[r²SCAN+rVV10] Ac2Th2O7 [Fd-3m], (111) surface (remark: may be polar): specific surface energy = 1.30 J/m^2
[r²SCAN] Ag2AlZr2 [No. 127], (111) facet (remark: perhaps lowered by a distortion): specific surface energy = 1.48 J/m^2
[r²SCAN] AgF6H4NZn2 [No. 31], (010) facet: specific surface energy = 0.45 J/m^2
[r²SCAN+rVV10] KAgSnTe2 [Pnma], (102) surface (remark: may be polar): specific surface energy = 0.34 J/m^2